Computed values

Within transition-state theory on r2SCAN+rVV10, HfCl4 adsorbed on a full inhibitor layer of benzoic acid (bound by PhCOOH → C7H5O2* + ½ H2; 5.4 per nm²), less one molecule per cell, on bare Cu(111) (1.48 nm² cell, gas at 10 Pa) (remark: not checked against measurements; with estimated vibrations) is found to have a log10 of the fractional coverage of physisorbed or chemisorbed intact molecules in equilibrium with the gas at 250 °C, not counting reactions of -9.9.
Tris(tert-butoxy)(hydroxy)silane adsorbed on a full inhibitor layer of aniline (bound by aniline → C6H6N* + ½ H2; 1.9 per nm²) on bare Ru(0001) (1.57 nm² cell) was studied in rev-vdW-DF2//r2SCAN+rVV10 (remark: not checked against measurements), where its molecular adsorption energy (negative if bound) equals -1.37 eV.
The reaction N-H* + Hf(MeCp)2Me(OMe) → N-Hf(MeCp)2(OMe)* + CH4 (Hf(MeCp)2Me(OMe) = methoxo(methyl)bis(methylcyclopentadienyl)hafnium) on NH2-covered SiO2(101) in the α-cristobalite phase with an areal density of 4.9 NH2/nm² (surface cell area 1.63 nm², p = 10 Pa) was studied in transition-state theory on r2SCAN+rVV10 (remark: this method missed its lab check on sticking probabilities; the slab has a lower form; the surface is metastable, as it has a lower form; with estimated vibrations), where its common logarithm of the net per-site reaction rate in s⁻¹ at 150 °C, competition from other reactions ignored equals -8.9, its common logarithm of the net per-site reaction rate in s⁻¹ at 250 °C, competition from other reactions ignored equals -8.1, its common logarithm of the net per-site reaction rate in s⁻¹ at 350 °C, competition from other reactions ignored equals -7.5 and its common logarithm of the net per-site reaction rate in s⁻¹ at 450 °C, competition from other reactions ignored equals -7.0.
Within transition-state theory on optB88-vdW//r2SCAN+rVV10, the reaction [C8H17S]* + Mo(CO)6 → [C8H17S]Mo(CO)5* + CO at a full inhibitor layer of 1-octanethiol (bound by OctSH → C8H17S* + ½ H2; 5.6 per nm²) on pristine TiN(100) (surface cell area 1.78 nm², p = 10 Pa) (remark: not checked against measurements; from a constrained structure, not a true saddle; the final products' energy is unknown; with estimated vibrations) is found to have a common logarithm of the net per-site reaction rate in s⁻¹ at 150 °C, competition from other reactions ignored of -114.0, a common logarithm of the net per-site reaction rate in s⁻¹ at 250 °C, competition from other reactions ignored of -92.6 and a common logarithm of the net per-site reaction rate in s⁻¹ at 350 °C, competition from other reactions ignored of -78.0.
The reaction MoO2Cl2 → MoO2Cl* + Cl* at a full inhibitor layer of bis(dimethylamino)dimethylsilane (bound by SiMe2(NMe2)2 + H* → SiC4H12N* + C2H7N; 1.7 per nm²) on non-crystalline HfO2 with 6.7 surface OH groups per square nanometer (surface cell area 1.19 nm², p = 10 Pa) was studied in transition-state theory on optB88-vdW//r2SCAN+rVV10 (remark: not checked against measurements; from a constrained structure, not a true saddle; in the adsorbed product the ligand only bridges to the surface; no saddle was found; one patch of a glass that a learned potential made; the product can fall back, so it assumes a further step that takes 1 s; with estimated vibrations), where its common logarithm of the net per-site reaction rate in s⁻¹ at 250 °C, competition from other reactions ignored equals -1.7, its common logarithm of the net per-site reaction rate in s⁻¹ at 400 °C, competition from other reactions ignored equals -3.1 and its common logarithm of the net per-site reaction rate in s⁻¹ at 550 °C, competition from other reactions ignored equals -5.0.
The reaction [C4H10O3P]H* + MoF6 → [C4H10O3P]MoF5* + HF at a full inhibitor layer of butylphosphonic acid (bound by BuPO3H2 → PC4H10O3* + ½ H2; 5.4 per nm²) on W (110), bare (surface cell area 1.48 nm², p = 10 Pa) was studied in transition-state theory on r2SCAN+rVV10 (remark: not checked against measurements; an unconfirmed saddle; each molecule is taken to wait as the bound ion; its electronic state is in doubt; the adsorbed precursor is ionized, so this holds only at about one per cell; the separated products may be too high; with estimated vibrations), where its common logarithm of the net per-site reaction rate in s⁻¹ at 250 °C, competition from other reactions ignored equals 2.3, its common logarithm of the net per-site reaction rate in s⁻¹ at 400 °C, competition from other reactions ignored equals 4.0 and its common logarithm of the net per-site reaction rate in s⁻¹ at 550 °C, competition from other reactions ignored equals 4.1.